fluorinated monoclinic HfO2(-111), with 18.3 F per nm², reaction Hf(acnac)2* + 2 F* → Hf vacancy + HfF2(acnac)2(g) (acnac = 4-iminopent-2-en-2-olate) at a top Hf atom (originally bonded to 6 F; already out on the surface, 6.3 Å from its lattice site), in a rebuilt form of the surface, 1.31 nm² cell by ωB97M-V//r2SCAN+rVV10 (remark: not checked against measurements; the surface has many rebuilt forms, and lower ones may exist; the surface is metastable, as it has a lower form) -> etch product desorption energy 4.03 eV
GaF3(01-12) plus one GaF3 unit, reaction Ga(OCH3)3* → Ga(OCH3)3(g) at the added Ga atom (originally bonded to 6 F), 2.01 nm² cell by RPBE//r2SCAN+rVV10 (remark: not checked against measurements) -> etch product desorption energy 1.66 eV
(001) facet of CuCl2, reaction Cu(NH2)* + Cl* → Cu vacancy + CuCl(NH2)(g) at a top Cu atom (originally bonded to 4 Cl), 1.67 nm² cell by r2SCAN+rVV10 (remark: not checked against measurements; a lower magnetic state may exist) -> etch product desorption energy 3.52 eV
β-ZrF4 (100) surface, reaction Zr(OiPr)4* → Zr vacancy + Zr(OiPr)4(g) at a top Zr atom (originally bonded to 6 F), 1.54 nm² cell by ωB97M-V//r2SCAN+rVV10 (remark: not checked against measurements; a state may be metastable) -> etch product desorption energy 4.31 eV